DFT results

Q: What does HSE give for the Cr_Hf defect in monoclinic hafnium oxide (charge 0, spin 1, about C1 symmetry, nucleus: Hf with 7 O at 2.05 to 2.26 Å, 3.28 Å from the atom with the most spin) (remark: hardly checked against measurements for such a metal; the isotropic part lacks core polarization)?
A: The ¹⁷⁷Hf isotropic hyperfine parameter a_iso is 6.56 MHz and the ¹⁷⁷Hf dipolar HFC A_dip (A∥ = A_iso + 2A_dip) is 0.39 MHz.